According to r2SCAN, the Mg_In defect (site 2 of 5) in triclinic In5AlAs6 [P1, No. 1] (1 out of 20) has a cell parameter a of 4.247 angstrom, a unit-cell parameter b of 8.521 angstrom, a c-axis length of 9.553 angstrom, a ⟨d_NN⟩ (dopant site, 4-fold coordination) of 2.581 angstrom and a relative change in volume per atom of -0.338 %.